First-principles data

Task: estimate the SCAN+rVV10 result for ε-Ag3Sn (Pmmn) (+2% biaxial strain in the (001) plane) (remark: doubtful).
Answer: ΔE vs. the undeformed cell 6.119 meV per atom